crystal; space group; functional; remark; E_form [eV per atom]
Sn4Te4SeS; P2/m; PET-MAD-S 1.6 (machine-learned potential); doubtful: it includes the strain energy of another functional's geometry; -0.27